At the PBEsol level, zinc blende InP shows a lattice parameter along the a axis of 5.879 Å, a volumetric mass density of 4.766 g/cm3 and a mean NN distance of 2.546 Å. When it is measured, a = 5.868 Å (300 K) and the density is 4.78 g/cm³ (single crystal, 298 K). At the PBEsol level, PtCu [P$\bar{6}$m2] (constrained to the AlCu lattice) shows a mean NN distance of 2.566 Å and an average nearest-neighbor distance at the 12-coordinate Pt site of 2.660 Å. At the PW91 level, B2 TiOs [Pm$\bar{3}$m] shows a D(E) averaged from about 0.2 eV below to about 0.2 eV above E$_{F}$ of 0.215 states/eV per atom, a directionally averaged bare plasma frequency of 4.693 eV and a ρ$_{0λ}$ averaged over transport directions of 17.89 10⁻¹⁶ Ω m². According to WC, LaNi2B2C [I4/mmm] has a D(E) averaged from about 0.2 eV below to about 0.2 eV above E$_{F}$ of 0.373 states/eV per atom.